DFT results

Compound  Space group  System  Theory  Remark  Result
Zr2Sb  I4/mmm  neutral Sb vacancy, 30-atom cell, Zr-rich  GAM  doubtful: it includes the strain energy of another functional's geometry  E_f 3.0 eV
SSe₇Sn₄  Cm  -  PBEsol  doubtful: it includes the strain energy of another functional's geometry  ΔHf -0.4 eV atom⁻¹
HfN₂Zr  P6₃/mmc  -  PET-OMat-S (machine-learned potential)  -  ΔHf -1.8 eV atom⁻¹
PtPd2Ge4  R-3m  Au substituting for Pt, 1 in 4  r2SCAN  -  a-axis length 3.968 Å; lattice constant c 27.21 Å; ⟨d⟩ from the doped site to its 8 NNs 2.693 Å; volume change per atom 0.968 %
MgCe2Si2  P4/mbm  neutral Ce vacancy, 30-atom cell  PBEsol  doubtful: the average over energy may be far from the value at the Fermi level itself, and can even change the other way  spin polarisation near the Fermi level 36.02 %
Fe5Al2  R-3m  neutral C interstitial, 28-atom cell, Fe-rich  r2SCAN  -  E_f 1.4 eV
Sc2AsSe  P63/mmc  -  HSE06  -  bulk modulus K 91 GPa
Ga₄InP₅  I-4m2  -  PET-OMat-S (machine-learned potential)  without LO-TO splitting  maximum zone-center phonon frequency (no LO-TO splitting) 367 cm-1
AtBaBiSr  R3m  -  PBEsol  -  volume per atom 43 Å³ per atom
ScZrPd6  P4/mmm  -  mTASK  doubtful: the average over energy may be far from the value at the Fermi level itself, and can even change the other way  average DOS within approximately ±0.4 eV of the Fermi level 0.234 states/eV per atom
Hf3Ti2Se9Te  P3m1  V substituting for Hf (site 1 of 3), 1 in 9  r²SCAN+D3(BJ)  -  substitutional energy 2.5 eV
In₆S₂Se₃Te  Cm  -  PET-OMAD-S+D3(BJ) (machine-learned potential)  -  bulk modulus K 33 GPa